Calculated properties

Within PBE+D3(BJ), an atomically thin sheet of Nb2W3S5Se5 (space group Cm) (2 layers) is found to have a cleavage energy of 0.58 J/m2.
Within PBE, a (11-20) film of YAlO3 (about 11 Å thick) is found to have a lattice constant a of 5.239 Å, a lattice constant b of 7.456 Å, a mean distance to the nearest neighbour of 1.951 Å and a height between the outermost atoms of 9.883 Å.
Within rev-vdW-DF2, CoVTe4 (space group P-6m2) is found to have a lattice constant a of 3.604 Å and a lattice constant c of 12.90 Å.
Within r2SCAN, neutral tantalum on the niobium site (Ta_Nb) in ordered Ta0.75Nb0.25C (space group P-6m2) (32-atom cell, from the pure elements) is found to have a formation energy of 0.00 eV.
ordered Zr0.5Ti0.5O2(100) surface (space group I-4m2) (3.9 Å film) was studied in LDA, where its ionization energy equals 7.47 eV.
Within PBE, TiNiSi2 (space group Pmn21) is found to have a lattice constant a of 3.807 Å, a lattice constant b of 5.524 Å, a lattice constant c of 4.987 Å, a density of 5.154 g/cm³, a mean distance to the nearest neighbour of 2.422 Å and a shortest distance between two atoms of 2.367 Å.
Within WC, CdInAlO4(11-20) surface (space group R3m) (5.0 Å film) is found to have an electron affinity of 4.77 eV.
A sheet of r-BN (space group R3m) (3 layers) was studied in MS2 (remark: doubtful), where its ionization energy equals 5.71 eV.
Within PBE, a sheet of Tl4H3F is found to have a formation energy of -0.15 eV/atom.
Within PBEsol+D3(BJ), MgZn4O5 (space group R3m) is found to have a shear modulus (Hill average) of 31.32 GPa, a Young's modulus (Hill average) of 87.53 GPa, an elastic constant C11 of 204.7 GPa and an elastic constant C12 of 117.9 GPa.
A nitrogen-for-oxygen substitution (N_O) (site 3 of 3) in Li3AsO4 (space group Pmn21) (1 in 16) was studied in PBEsol, where its substitution energy equals 5.30 eV.
Within r2SCAN, AuTeI(001) surface (space group P21/c) (7.1 Å film) is found to have a mean distance to the nearest neighbour of 2.631 Å, a distance between the film's outermost nuclei of 7.319 Å and a shortest distance between two atoms of 2.569 Å.
A vanadium-for-chromium substitution in CrO3 (space group Ama2) (25% V) was studied in LDA+U, where its net spin moment of the cell equals 1 μB and its largest spin moment on one atom equals 0.339 μB.
In2NP (space group P3m1) was studied in PBE, where its lattice constant a equals 3.883 Å and its lattice constant c equals 6.430 Å.
ordered Sn0.25Si0.75(100) surface (space group P2/m) (22.8 Å film, hydrogen-capped) was studied in r2SCAN, where its surface energy relative to the bulk and H2 molecules equals 0.244 J/m².
Within SCAN, Au4N3BrCl2 (space group C2) (remark: doubtful: it includes the strain energy of another functional's geometry) is found to have a formation energy of 0.73 eV/atom.